DFT results

Compound	Symmetry	System	Theory	Result
ScZnGaIn	Pmmm	-	r2SCAN meta-GGA	DOS within ~0.2 eV of EF 0.291 states/eV per atom; avg. Fermi velocity vF 8.333 10⁵ m/s; free-carrier plasma energy averaged over all directions 5.671 eV; orientation-averaged ρλ product 14.18 10⁻¹⁶ Ω m²
SnZnAu2Te4	I-42m, No. 121	-	DFT (PBEsol)	DOS within ~0.2 eV of EF 0.199 states/eV per atom
Ru2RhAl3	Cmmm	on the lattice of Ru2NiAl3	r2SCAN meta-GGA	DOS within ~0.2 eV of EF 0.556 states/eV per atom
Hf2O	P-3m1, No. 164	-	DFT (PBEsol)	DOS within ~0.2 eV of EF 0.253 states/eV per atom; avg. Fermi velocity vF 6.243 10⁵ m/s; isotropic shear modulus μ (Hill approximation) 110.5 GPa; Hill Young's modulus EH 278.4 GPa; stiffness matrix element C11 343.5 GPa; stiffness matrix element C12 108.7 GPa
NbRuPtCu	Pmmm	-	r2SCAN meta-GGA	DOS within ~0.2 eV of EF 0.235 states/eV per atom; avg. Fermi velocity vF 5.104 10⁵ m/s
Nb2TaZrN4	P4mm, No. 99	-	r²SCAN+SOC	DOS within ~0.2 eV of EF 0.414 states/eV per atom
NiPdLaP2	I-4m2, No. 119	-	r2SCAN meta-GGA	DOS within ~0.2 eV of EF 0.344 states/eV per atom; free-carrier plasma energy averaged over all directions 4.049 eV; unscreened plasma energy in the basal plane 3.796 eV; Drude plasma energy ħω_p along the c axis 4.511 eV; orientation-averaged ρλ product 16.56 10⁻¹⁶ Ω m²; in-plane ρλ product 18.80 10⁻¹⁶ Ω m²
Pt2Nb	Immm, No. 71	under uniaxial strain of +1% in the [010] direction	DFT (PBEsol)	DOS within ~0.2 eV of EF 0.527 states/eV per atom; avg. Fermi velocity vF 6.361 10⁵ m/s; strain energy 1.142 meV atom⁻¹; uniaxial stress (tension positive) 2.346 GPa
LuSi2	I41/amd, No. 141	-	HSE06 hybrid DFT	DOS within ~0.2 eV of EF 0.250 states/eV per atom
Zn2Sr	P6/mmm, No. 191	-	DFT-LDA	DOS within ~0.2 eV of EF 0.712 states/eV per atom; avg. Fermi velocity vF 5.699 10⁵ m/s
Zn4LaBa	P6/mmm, No. 191	-	r²SCAN+D4	DOS within ~0.2 eV of EF 0.846 states/eV per atom
Ag4TiMg3	P4/mmm, No. 123	lattice parameters set to Mg3ScAg4 values	HSE06 hybrid DFT	DOS within ~0.2 eV of EF 0.483 states/eV per atom
Zn2Au2Pd	R-3m, No. 166	-0.5% isotropic strain within the (0001) plane	HSE06 hybrid DFT	DOS within ~0.2 eV of EF 0.178 states/eV per atom; strain energy 0.605 meV atom⁻¹; ⟨σ∥⟩ (tension positive) -1.166 GPa
Ni5Ta	P-62m, No. 189	-	DFT (PBEsol)	DOS within ~0.2 eV of EF 0.781 states/eV per atom
Pt2SnSe6	P-3m1, No. 164	+1.5% isotropic strain within the (0001) plane	OFR2	DOS within ~0.2 eV of EF 0.123 states/eV per atom
NbHfTi2C4	P4mm, No. 99	-	r2SCAN meta-GGA	DOS within ~0.2 eV of EF 0.225 states/eV per atom